Calculated properties

Pb1 Pd5 (No. 191), (11-20) facet / DFT (r2SCAN) (remark: perhaps lowered by a distortion) / surface formation energy 0.8 J m-2
ordered Cs0.5K0.5Se (No. 26) / hybrid DFT (HSE06) / calculated minimum direct energy gap 2.32 eV / calculated Eg (with SOC) 2.22 eV
Ir1 Tc3 Y2 (No. 194) / DFT-PBEsol / net magnetic moment μ 0.0 Bohr magnetons per atom
B2 C4 K1 N1 (No. 1) / r2SCAN+rVV10 / average volume per atom 13 Å^3/atom
Li5Nb4SbF30 (P3), (0001) surface / band alignment in G0W0 (on r2SCAN's bands) / ionization energy (G0W0) 13.14 eV / electron affinity from one-shot GW 3.29 eV
In1 Pt2 Se3 (No. 164) / DFT (r2SCAN) / crystallographic density Dx 9.47 g/cm^3 / decomposition energy (negative if stable) 13 meV atom⁻¹ / cohesive energy 4.07 eV per atom / total DOS at the Fermi energy 0.23 per eV per atom
B12 Ca2 O21 Sr1 (No. 6) / DFT (r2SCAN) / r2SCAN high-frequency relative permittivity 3.03
Mo1 O40 Sn4 Ti15 (No. 1) / r2SCANh / average volume per atom 11 Å^3/atom